When a Ga atom (bonded to 5 O; 3.50 Å from the defect) at interstitial H (charge -1; as H on metal; nearest metals In at 1.8 Å, Zn at 2.0 Å, Ga at 2.9 Å, Ga at 3.0 Å and Ga at 3.2 Å) in amorphous InGaZnO₄ (a-InGaZnO₄) is calculated with r²SCAN (remark: such values missed their lab check; a learned potential made the glass; usually not the lowest form at this charge; includes a lasting rearrangement of the glass), the gallium-71 quadrupolar coupling C_Q is 22.8 MHz and the electric-field-gradient (EFG) asymmetry η is 0.57.
We ran B2GP-PLYP-D3(BJ)//ωB97X-D3(BJ) on gaseous NiCl2(PH3) (name: dichloro(phosphine)nickel) (remark: not checked against measurements) and found that its vertical electron affinity (VEA) is 2.79 eV, its adiabatic electron affinity (AEA) is 3.06 eV and its vertical detachment energy of the anion is 3.37 eV.
We ran LAK + Boltzmann transport with a constant mean free path on LaNi (Cmcm) (r2SCAN structure, axes a < c < b) (remark: not checked against measurements) and found that its relative resistivity change in a transverse magnetic field (orbital effect, averaged over three axes, B times mean free path of 100 T nm) is 1.5 %, its relative resistivity change in a transverse magnetic field (orbital effect, averaged over three axes, B times mean free path of 1000 T nm) is 30 %, its ordinary (orbital) longitudinal magnetoresistance averaged over three axes at a field–mean-free-path product of 100 T nm is 0.98 % and its ordinary (orbital) longitudinal magnetoresistance averaged over three axes at a field–mean-free-path product of 1000 T nm is 19 %.
We ran RPBE//rev-vdW-DF2 on the reaction Nb(N(CH3)2)5(g) + 2/3 Si3H8(g) → NbSi2(s) + 5 CH3NCH2(g) + 31/6 H2(g) (remark: this method missed its lab check, putting depositions too far uphill) and found that its electronic contribution to the reaction energy is 3.00 eV, its ΔG_rxn (200 °C, each gas at 1 bar) is -3.55 eV, its ΔG_rxn (300 °C, each gas at 1 bar) is -4.72 eV and its ΔG_rxn (400 °C, each gas at 1 bar) is -5.88 eV.
We ran r2SCAN+rVV10//rev-vdW-DF2 on Al(N(CH₃)₂)(CH₃)* → Al(N(CH₃)₂)* + CH₃* on the Al-terminated Al₃Ti(110) surface (remark: the same calculation in rev-vdW-DF2 missed its lab check) and found that its activation energy from the adsorbed reactant is 1.23 eV.
We ran HSE on polar orthorhombic (Pca21) HfO₂ with Dy on 18.8% of the cation sites and compensating vacancies on 4.69% of the O sites (σ = 0, single SQS configuration, Hf₂₆Dy₆O₆₁) (remark: not checked against measurements; the polar phase is strongly distorted; 4f levels left out) and found that its theoretical band gap (counting any defect levels) is 5.5 eV.
When an isolated Ru adatom at the A step of stepped Ru(0001), the step having a square microfacet and Bi in every third edge site is calculated with GGA-PBEsol (remark: the same calculation in r2SCAN+rVV10 missed its lab check on metal adatoms; functionals disagree on its spin; the added element's arrangement is assumed; one such structure, met by chance), the adsorption energy of the atom from vacuum, after it has incorporated into or reconstructed the surface is -8.076 eV.
We ran r2SCAN+rVV10 on EtSH adsorbed on bare Si(100), with buckled dimers (p(2×2)) (coverage 0.85 per nm², intact) (remark: this method missed its lab check; at best metastable, as a reacted form is lower in r2SCAN+rVV10) and found that its Ead (negative values indicate attraction to the surface) is -1.42 eV.